Simulation summary

Task: estimate the PBE+U result for Cs<sub>3</sub>CrO<sub>3</sub> (P2<sub>1</sub>3, #198).
Answer: largest spin moment on one atom 2.850 μB

Q: What does PBE+U give for Sr<sub>4</sub>Co<sub>6</sub>SeO<sub>16</sub> (Fmm2, #42)?
A: The largest spin moment on one atom is 2.950 μB.

Q: What does PBEsol give for Hf<sub>2</sub>RuVO<sub>8</sub> (Cmm2, #35)?
A: The largest spin moment on one atom is 0.717 μB.

Task: estimate the PBE+U result for MnI<sub>3</sub>O<sub>9</sub> (P2<sub>1</sub>, #4).
Answer: largest spin moment on one atom 3.880 μB